DFT results

free pair of neutral cesium and gold atoms, lowest-energy state found, μ > 0 for Au(δ+) polarity / scalar-relativistic r2SCAN / dipole at 1.5 Å internuclear separation -5.63 D / dipole at 1.6 Å internuclear separation -5.75 D / dipole at 1.8 Å internuclear separation -5.94 D / dipole at 2 Å internuclear separation -6.14 D / dipole at 2.2 Å internuclear separation -6.47 D / dipole at 2.4 Å internuclear separation -6.98 D
low-density amorphous InGaZnO4 (5.24 g/cm³), O atom (bonded to 1 In and 3 Zn; 3.96 Å from the defect) at interstitial H (charge -1; as H on metal; nearest metals In at 1.8 Å, In at 1.9 Å, Zn at 2.6 Å, Ga at 2.8 Å and In at 3.4 Å) / LAK on r2SCAN geometries (remark: such values missed their lab check; a learned potential made the glass; usually not the lowest form at this charge; includes a lasting rearrangement of the glass) / ¹⁷O QCC (C_Q) 1.81 MHz
surface-bound CHCHCHCHCHCHCHC on aluminum-terminated θ-CuAl2(001) / rev-vdW-DF2 / shortest interfacial C–Al bond, adsorbate C to surface Al 2.00 Å / longest C–C bond in the adsorbed species 1.52 Å
clean monoclinic HfO2(001), ordered monolayer of the phosphonic acid C2H7O3P (R-PO(OH)2 → RPO3H* + H*, R = ethyl, H* on a surface anion) / BEEF-vdW on rev-vdW-DF2 geometries (remark: this kind of calculation missed its lab check; at one density or more, protons moved, so the layer isn't quite the equation's product; at one density or more, includes a rearrangement of the surface) / surface coverage giving the lowest energy per molecule, out of 2.53 and 3.79 2.53 molecules/nm²
Σ9 (111)/(-1-15)[1-10] asymmetric tilt grain boundary in rock-salt HfN / PBEsol + Landauer transport (remark: the same calculation in r2SCAN missed its lab check on pure metals' clean boundaries; a lower structure may exist) / specific resistance 1.82 fΩ m² / mean electron reflectance with the (111) grain as the incident side 68.9 % / mean electron reflectance with the (-1-15) grain as the incident side 66.2 % / specific Landauer conductance (per unit area) 0.3718 ×10¹⁵ S/m²
the product complex of the gas-phase reaction CH3CH2OH + Si(O)(OSiH3)3 → CH2CH2OH + Si(OH)(OSiH3)3, doublet; second reactant: a molecular model of a non-bridging oxygen, which is an Si-O radical; surface modeled: silica / PBE0-D3(BJ)//ωB97X-D3(BJ) (remark: not checked against measurements) / relative enthalpy ΔH at 298 K (isolated reactants taken as zero) -119.5 kJ mol⁻¹
the reaction CH3C(CH2)OH* → CH2C(CH2)OH* + H* on Cu(111) / rev-vdW-DF2 (remark: not checked against measurements) / reaction energy with each species adsorbed separately 0.43 eV
reaction 2 Ru(dmbd)(CO)3(g) + 3 SiH2I2(g) → Ru2Si3(s) + 6 C2H2(g) + 6 CO(g) + 7 H2(g) + 3 I2(g), dmbd: 2,3-dimethylbutadiene / optB88-vdW//rev-vdW-DF2 (remark: this method missed its lab check, putting depositions too far uphill) / reaction energy without zero-point or thermal corrections 21.49 eV / reaction free energy at 200 °C with each gas at 1 bar 8.55 eV / reaction free energy at 300 °C with each gas at 1 bar 6.24 eV / reaction free energy at 400 °C with each gas at 1 bar 3.92 eV